Task: estimate the r2SCAN result for an O atom (bonded to 4 In and 1 Zn; to 3 In and 1 Zn without the defect; 3.74 Å from the defect) at an O vacancy (charge +2; the missing O was bonded to 3 In; nearest metals In at 2.4 Å, In at 2.5 Å, Zn at 2.8 Å, In at 3.2 Å and In at 3.4 Å) in amorphous indium zinc oxide with an atomic In:Zn ratio of 2:1 (remark: such values missed their lab check; a learned potential made the glass; the sign means little, as η is near 1).
Answer: ¹⁷O quadrupole coupling constant (C_Q) -1.49 MHz and EFG tensor asymmetry 0.94

Q: What does r2SCAN+rVV10//rev-vdW-DF2 give for the reaction Ir(hfac)(CO)2(g) → Ir(s) + 15/4 C(s) + 5/4 CF4(g) + 2 CO2(g) + HF(g) (hfac: hexafluoroacetylacetonate) (remark: this method missed its lab check, putting depositions too far uphill)?
A: The electronic reaction energy ΔEr is -3.36 eV, the reaction Gibbs energy at 200 °C with all gaseous species at partial pressures of 1 bar is -5.46 eV, the reaction Gibbs energy at 300 °C with all gaseous species at partial pressures of 1 bar is -5.87 eV and the reaction Gibbs energy at 400 °C with all gaseous species at partial pressures of 1 bar is -6.27 eV.